orthorhombic antipolar Hf0.5Zr0.5O2 (space group No. 61, Pbca) containing silicon on 3.12% of its cation sites, zero pressure, one Zr16Hf15SiO64 SQS | DFT-LDA (remark: not checked against measurements) | shortest edge length of the pseudo-cubic unit cell: 4.958 angstrom | median of the three pseudocubic lattice parameters: 5.013 angstrom | length of the longest pseudocubic cell edge: 5.178 angstrom
antipolar orthorhombic (Pbca) HfO2 with Al on 6.25% of the cation sites and compensating vacancies on 1.56% of the O sites, clamped to the polar phase's (111) plane at -2% biaxial strain, in its own lowest orientation, one quasi-random Hf30Al2O63 cell | r2SCAN+rVV10 (remark: not checked against measurements) | shortest edge length of the pseudo-cubic unit cell: 4.949 angstrom | median of the three pseudocubic lattice parameters: 4.980 angstrom | length of the longest pseudocubic cell edge: 5.158 angstrom
monoclinic (P21/c) Hf0.5Zr0.5O2 with Si on 6.25% of the cation sites, clamped to the polar phase's (001) plane at -3% biaxial strain, in its own lowest orientation, one quasi-random Hf15Zr15Si2O64 cell | GGA-PBEsol (remark: not checked against measurements; the monoclinic phase is strongly distorted) | shortest edge length of the pseudo-cubic unit cell: 4.867 angstrom | median of the three pseudocubic lattice parameters: 5.124 angstrom | length of the longest pseudocubic cell edge: 5.434 angstrom
antipolar orthorhombic (Pbca) HfO2 with Al on 3.12% of the cation sites, Sc on 3.12% of the cation sites and compensating vacancies on 1.56% of the O sites, stress-free, one quasi-random Hf30AlScO63 cell | r²SCAN (remark: not checked against measurements) | shortest edge length of the pseudo-cubic unit cell: 5.003 angstrom | median of the three pseudocubic lattice parameters: 5.045 angstrom | length of the longest pseudocubic cell edge: 5.217 angstrom
O-deficient orthorhombic Pca2_1 HfO2 with uncompensated vacancies on 3.12% of the O sites, coherent with the polar phase's (111) plane at -2% biaxial strain, in its own energetically preferred orientation, Hf32O62 simulation cell | r²SCAN (remark: not checked against measurements) | shortest edge length of the pseudo-cubic unit cell: 4.993 angstrom | median of the three pseudocubic lattice parameters: 5.004 angstrom | length of the longest pseudocubic cell edge: 5.195 angstrom
O-deficient, Al-doped monoclinic ZrO2 (P21/c), 6.25% of cation sites holding Al and 1.56% of O sites empty for charge neutrality, lattice-matched to the polar phase's (001) plane under +3% biaxial strain, own minimum-energy orientation, cation disorder from a single Zr30Al2O63 SQS | r2SCAN+rVV10 (remark: not checked against measurements) | shortest edge length of the pseudo-cubic unit cell: 5.102 angstrom | median of the three pseudocubic lattice parameters: 5.195 angstrom | length of the longest pseudocubic cell edge: 5.414 angstrom
tetragonal P42/nmc Hf0.5Zr0.5O2 with Y and W substituting 12.5% and 6.25% of the cations, respectively, zero pressure, one Hf13Zr13Y4W2O64 SQS | HSE (remark: not checked against measurements; the tetragonal cell is distorted, and is tetragonal only on average) | shortest edge length of the pseudo-cubic unit cell: 5.076 angstrom | median of the three pseudocubic lattice parameters: 5.142 angstrom | length of the longest pseudocubic cell edge: 5.306 angstrom
monoclinic (P21/c) HfO2 with La on 6.25% of the cation sites and compensating vacancies on 1.56% of the O sites, clamped to the polar phase's (001) plane at -1% biaxial strain, in its own lowest orientation, one quasi-random Hf30La2O63 cell | GGA-PBEsol (remark: not checked against measurements) | shortest edge length of the pseudo-cubic unit cell: 4.993 angstrom | median of the three pseudocubic lattice parameters: 5.206 angstrom | length of the longest pseudocubic cell edge: 5.318 angstrom